DFT results

Formula	Space group	System	Theory	Result
Bi₃B₅O₁₂	Pnma	no spin	HSE06+D3	ΔH_f -2.08 eV/atom
Sn₂Hf₃O₈	P2₁/c	(001)-oriented surface	DFT-r2SCAN	γ_surf 1.21 J m⁻²
Ca2HfO4	Pbam	-	r²SCAN+U, scaled to measurement	E_em(Mn²⁺) from r²SCAN+U 1.64 eV
Al₂CdAg₃	P3m1	(10-11)-oriented surface	DFT-r2SCAN	γ_surf 0.83 J m⁻²